Calculated properties

Mn2AlB2 MAB phase, Pd replacing Mn (Pd_Mn), 1 of 10 replaced by PBEsol → average DOS within approximately ±0.4 eV of the Fermi level 0.588 states/eV per atom, degree of spin polarisation around E_F 7.67 %, total spin magnetic moment of the cell 2.279 Bohr magnetons, maximum atom-resolved spin moment 0.636 Bohr magnetons
AcMnOTe2 in C2/m, neutral H interstitial, 30-atom cell by r²SCAN (remark: not the ground state) → average DOS within approximately ±0.4 eV of the Fermi level 0.246 states/eV per atom, degree of spin polarisation around E_F 73.99 %, total spin magnetic moment of the cell 23.78 Bohr magnetons, maximum atom-resolved spin moment 4.199 Bohr magnetons
Y2ZrZn3 in P-3m1, neutral Zr-on-Zn antisite (8-fold site), 36-atom cell by r2SCAN+SOC → average DOS within approximately ±0.4 eV of the Fermi level 0.839 states/eV per atom
CaPd2Au4 in I4/mmm, tetragonal by vdW-DF2 → average DOS within approximately ±0.4 eV of the Fermi level 0.340 states/eV per atom
Au3Ag2In3 in C2/m, monoclinic, Mg replacing In (Mg_In) (next to 4 Ag and 6 Au), 1 of 9 replaced by r²SCAN → average DOS within approximately ±0.4 eV of the Fermi level 0.283 states/eV per atom
Hf4SSe5Te2 in P3m1, neutral Te-on-Se antisite (site 2 of 5), 36-atom cell by mTASK → average DOS within approximately ±0.4 eV of the Fermi level 0.115 states/eV per atom
HfTa2Nb3N6 in P-6m2, hexagonal, neutral C interstitial defect (C_i), 48-atom simulation cell by PBEsol → average DOS within approximately ±0.4 eV of the Fermi level 0.237 states/eV per atom
TiRhAs in Pnma by rSCAN (remark: doubtful: the average over energy may be far from the value at the Fermi level itself, and can even change the other way) → average DOS within approximately ±0.4 eV of the Fermi level 0.416 states/eV per atom
Cu3AsSe4 in I-42m by r²SCAN → average DOS within approximately ±0.4 eV of the Fermi level 0.341 states/eV per atom
Zr3Pd4 in R-3, rhombohedral by BEEF-vdW → average DOS within approximately ±0.4 eV of the Fermi level 0.893 states/eV per atom
Hf3Cr2Mn7 in C2/m, monoclinic by r²SCAN (remark: doubtful) → average DOS within approximately ±0.4 eV of the Fermi level 0.803 states/eV per atom, degree of spin polarisation around E_F -15.56 %
MgAg2TeSe4 in Imma by BLYP → average DOS within approximately ±0.4 eV of the Fermi level 0.333 states/eV per atom
Fe3Co4 in I4/mmm, tetragonal, neutral Co monovacancy (V_Co) (14-fold site), 35-atom simulation cell by PBEsol → average DOS within approximately ±0.4 eV of the Fermi level 0.787 states/eV per atom, degree of spin polarisation around E_F -55.38 %, total spin magnetic moment of the cell 72.45 Bohr magnetons, maximum atom-resolved spin moment 2.756 Bohr magnetons
MoSi2-type Ti2Pd in I4/mmm, Ir substituting for Ti, 1 in 18 by r2SCAN+SOC → average DOS within approximately ±0.4 eV of the Fermi level 0.796 states/eV per atom
CrB-type ScSi in Cmcm, Ta substituting for Sc, 1 in 14 by HSE06 → average DOS within approximately ±0.4 eV of the Fermi level 0.382 states/eV per atom
TaNb12Sb3 in Pmmm, orthorhombic by PBEsol (remark: doubtful: the average over energy may be far from the value at the Fermi level itself, and can even change the other way) → average DOS within approximately ±0.4 eV of the Fermi level 0.749 states/eV per atom